DFT results

DFT-LDA predicts that Sc2BiSb (P4/mmm) has a mixing enthalpy with respect to Fm-3m ScSb and Fm-3m ScBi of 5.442 meV atom⁻¹.